Simulation summary

HSE predicts that CoAs2O6 [P-31m] has a calculated least direct gap of 4.29 eV, a density of 5.68 g/cm³ and an energy above competing phases of -47 meV/atom.